First-principles data

product complex of the gas-phase ligand exchange Cu(dmap)2 + Zn(C2H5)2 → Cu(C2H5)(dmap) + Zn(C2H5)(dmap), doublet; dmap: 1-dimethylamino-2-propoxide by ωB97X-D3(BJ) => Zn-O distance (bond that the reaction forms) 2.02 Å, Zn-O Mayer bond order (bond that the reaction forms) 0.34